Bi1 Co3 Ge2 Ta1 Ti1 V1 in Cm by HSE06 → calculated band gap 1.5 eV
BaO in P63/mmc by HSE06 → calculated band gap 3.5 eV [lab value: BaO (Fm-3m): band gap = 4.2 eV (single crystal)]